Simulation summary

Calculations on the reaction Zr* + 4 F* + 2 N2H4(g) → ZrF4(N2H4)2(g) at the added Zr atom (originally bonded to 6 F) on β-ZrF4(100) plus one ZrF4 formula unit (A = 1.54 nm² per surface cell) with ωB97M-V//r2SCAN+rVV10 (remark: not checked against measurements) yield a net reaction energy per atom removed of -0.14 eV. Calculations on the etch reaction MnCl2(s) + C2H6(g) → MnCl(C2H5)(g) + HCl(g) of bulk solid MnCl2 (R-3m) with RPBE//r2SCAN+rVV10 (remark: only r2SCAN+rVV10 has a lab check's verdict) yield a net reaction energy per atom removed of 2.98 eV. With RPBE//r2SCAN+rVV10, we obtain for the reaction Zr* + 4 CH3COOH(g) → Zr vacancy holding 4 H + Zr(CH3COO)4(g) at a top Zr atom (originally bonded to 6 O) on bare m-ZrO2(-111) surface (A = 1.33 nm² per surface cell) (remark: r2SCAN+rVV10 missed its lab check on which materials etch) a net reaction energy per atom removed of -1.24 eV. Calculations on the reaction Ca* + 2 F* + H2(g) → Ca vacancy + CaHF(g) + HF(g) at a top Ca atom (originally bonded to 7 F) on (111) surface of CaF2 (A = 1.52 nm² per surface cell) with rev-vdW-DF2//r2SCAN+rVV10 (remark: r2SCAN+rVV10 missed its lab check on which materials etch) yield a net reaction energy per atom removed of 8.15 eV. Calculations on the reaction La* + 3 Cl* + 2 HI(g) → La vacancy + LaClI2(g) + 2 HCl(g) at a top La atom (originally bonded to 8 Cl) on (10-10) surface of LaCl3 (A = 1.96 nm² per surface cell) with rev-vdW-DF2//r2SCAN+rVV10 (remark: r2SCAN+rVV10 missed its lab check on which materials etch) yield a net reaction energy per atom removed of 4.63 eV. Calculations on the reaction Fe* + 2 Cl* + 2 Hhfac(g) → Fe vacancy + Fe(hfac)2(g) + 2 HCl(g) at a top Fe atom (originally bonded to 5 Cl) on (10-14) surface of FeCl2 (A = 1.50 nm² per surface cell) with RPBE//r2SCAN+rVV10 (remark: r2SCAN+rVV10 missed its lab check on which materials etch; includes a rearrangement of the surface; its electronic state is in doubt; the vacancy's form may be peculiar to r2SCAN+rVV10) yield a net reaction energy per atom removed of -0.21 eV. Calculations on the etch reaction CuCl(s) + 2 CO(g) → CuCl(CO)2(g) of bulk CuCl (F-43m) with RPBE//r2SCAN+rVV10 (remark: only r2SCAN+rVV10 has a lab check's verdict) yield a net reaction energy per atom removed of -0.82 eV. Calculations on the reaction Al* + 3 F* + CH3COOH(g) → AlF2(CH3COO)(g) + HF(g) at the added Al atom (originally bonded to 5 F) on (01-12) face of α-AlF3 after addition of one AlF3 formula unit (A = 1.92 nm² per surface cell) with ωB97M-V//r2SCAN+rVV10 (remark: r2SCAN+rVV10 missed its lab check on which materials etch) yield a net reaction energy per atom removed of 2.84 eV. Calculations on the etch reaction MgCl2(s) + Hdmae(g) → MgCl(dmae)(g) + HCl(g) (dmae = 2-dimethylaminoethoxide) of bulk solid MgCl2 (R-3m) with r2SCAN+rVV10 yield a net reaction energy per atom removed of 2.68 eV. With ωB97M-V//r2SCAN+rVV10, we obtain for the etch reaction SrF2(s) + iPrOH(g) → SrF(OiPr)(g) + HF(g) of bulk SrF2 (Fm-3m) (remark: only r2SCAN+rVV10 has a lab check's verdict) a net reaction energy per atom removed of 5.32 eV. With HSE06-D3(BJ)//r2SCAN+rVV10, we obtain for the reaction Sn* + 4 F* + 2 C2H6(g) → Sn vacancy + SnF2(C2H5)2(g) + 2 HF(g) at a top Sn atom (originally bonded to 5 O and 1 F) on rutile-structured SnO2(110) after surface fluorination to 9.3 F/nm² (A = 1.29 nm² per surface cell) (remark: r2SCAN+rVV10 missed its lab check on which materials etch; sensitive to the slab's thickness) a net reaction energy per atom removed of 6.55 eV. With ωB97M-V//r2SCAN+rVV10, we obtain for the reaction Cd* + 2 F* + 2 HCl(g) → Cd vacancy + CdCl2(g) + 2 HF(g) at a top Cd atom (originally bonded to 7 F) on (111) surface of CdF2 (A = 1.50 nm² per surface cell) (remark: r2SCAN+rVV10 missed its lab check on which materials etch) a net reaction energy per atom removed of 2.99 eV.